First-principles data

Compound; Symmetry; System; Functional; Remark; Result
diamond cubic silicon; Fd3̄m, no. 227; Mn–Au complex (Mnᵢ–Au_{Si}), charge-state-specific ground-state geometry; DD-r2SCAN; -; "transition level above valence band (0/-1) 0.82 eV; pressure coefficient of the transition level's height above the valence band (0/-1) 3 meV/GPa; pressure coefficient of the transition level's depth below the conduction band (0/-1) -20 meV/GPa"
α-aluminium oxide; -; vacancy–C complex (VAl–CAl), charge-state-specific ground-state geometry; hybrid DFT (HSE06); "the spin is unsure; not checked against measurements"; "transition level above valence band (0/-1) 1.39 eV; pressure coefficient of the transition level's height above the valence band (0/-1) 2 meV/GPa; pressure coefficient of the transition level's depth below the conduction band (0/-1) 49 meV/GPa"
nitrogen ad-atom on a free-standing WSi₂N₄ sheet one layer thick; -; -; hybrid DFT (HSE06); "an unsure charge correction; such values missed their lab check"; "transition level above valence band (-1/-2) 2.84 eV; transition level below conduction band (-1/-2) -0.20 eV; transition level relative to the vacuum level (-1/-2) -2.64 eV"
ordered In₀.₅Al₀.₅P; P4̄m2, no. 115; Si dopant on a P site (SiP); G0W0@r2SCAN + r2SCAN relaxation energies; "not converged with the cell's size; a charge may not be stable; not checked against measurements"; transition level above valence band (+1/0) 0.15 eV